| Crystal | Symmetry | Case | Method | Result |
|---|---|---|---|---|
| As0.25Bi1.75S3 | Pnma, no. 62 | random substitutional alloy | HSE06 | E_c(k ≈ (0, 0.26, 0)) − E_VBM 2.20 eV; energy gap to the conduction band edge at the zone-boundary point k = (0.5, 0, 0.5) 2.25 eV |
| Cu3AsS3.583Se0.417 | I-42m | random alloy | HSE06 | energy gap to the conduction band edge at the zone-boundary point k = (0.5, 0.5, 0.5) 0.89 eV |
| GaAs0.509P0.491 | F-43m, no. 216 | random substitutional alloy | HSE06 | bandgap E_g (VBM → CB at L) 2.07 eV; E_c(k ≈ (0.85, 0, 0)) − E_VBM 2.09 eV; E_c(k ≈ (0.35, 0.35, 0.35)) − E_VBM 2.27 eV |
| B0.067Ga0.933P | P63mc, no. 186 | random substitutional alloy | HSE06 | E_c(k ≈ (0.45, 0, 0.33)) − E_VBM 2.19 eV |
| HgTe0.762S0.238 | P3221, no. 154 | random substitutional alloy | HSE06 | band gap from the valence band maximum to the conduction band edge at M 1.36 eV |
| Zr0.267Ti0.733S3 | P21/m, no. 11 | random substitutional alloy | HSE06 | E_c(k ≈ (0.22, 0, −0.02)) − E_VBM 1.58 eV; energy gap to the conduction band edge at the zone-boundary point k = (0.5, 0, −0.5) 1.63 eV; energy gap to the conduction band edge at the zone-boundary point k = (0.5, 0, 0) 1.71 eV |
| Y0.125Sc0.875VO4 | I41/amd, no. 141 | random substitutional alloy | HSE06 | E_c(k ≈ (0, 0, 0.19)) − E_VBM 4.35 eV |
| Mo0.119W0.881S2 | P63/mmc, no. 194 | random substitutional alloy | HSE06 | band gap from the valence band maximum to the conduction band edge at K 1.64 eV |
| Ca0.9Sr0.1WO4 | I41/a, no. 88 | random substitutional alloy | HSE06 | E_c(k ≈ (0.36, 0.54, 0)) − E_VBM 6.00 eV |